Ga4SbAs3 [P3m1], (10-10) surface
functional: r2SCAN+rVV10
surface energy: 0.65 J/m²

CdCu4Ge2O8Zn [Pbcm, no. 57], (010)-oriented surface
functional: DFT (r2SCAN)
surface energy: 0.72 J/m²

bcc cesium, (411)-oriented surface
functional: r2SCAN+rVV10
surface energy: 0.11 J/m²

Be2GeTe4 [I-42m, no. 121], (101)-oriented surface
functional: r2SCAN+rVV10
surface energy: 0.45 J/m²

ThGeSe3 [P21/m], (001) surface
functional: r2SCAN+D4
surface energy: 0.21 J/m²

Ba4As2Te [Cc], (10-1) surface
functional: r2SCAN+rVV10
remark: may be polar
surface energy: 0.66 J/m²

ThAuIn [F-43m], (111) surface
functional: DFT (r2SCAN)
remark: may be polar
surface energy: 1.28 J/m²

L12 Pt3Ge [Pm-3m], (210) surface
functional: DFT (r2SCAN)
remark: perhaps lowered by a distortion
surface energy: 1.18 J/m²

La5Sc [Cmcm], (061) surface
functional: DFT-LDA
surface energy: 0.95 J/m²

IrMgO4 [P21/c, no. 14], (10-1)-oriented surface
functional: DFT (r2SCAN)
surface energy: 1.33 J/m²

O6TiW2 [P42/mnm, no. 136], (111)-oriented surface
functional: DFT (r2SCAN)
surface energy: 1.61 J/m²

Cr18Si5O33(CH3)5(BO3) [P3], (0001) surface
functional: r2SCAN+U+rVV10
surface energy: 0.07 J/m²

LaMgO6TeTl [P4/nmm, no. 129], (211)-oriented surface
functional: r2SCAN+rVV10
surface energy: 1.18 J/m²

Li5MgSbSe2 [Imm2, no. 44], (031)-oriented surface
functional: r2SCAN+rVV10
surface energy: 0.44 J/m²

CsAgTe [P-1], (02-1) surface
functional: r2SCAN+rVV10
surface energy: 0.34 J/m²

VFePt2 [P4/mmm], (102) surface
functional: DFT (r2SCAN)
surface energy: 2.05 J/m²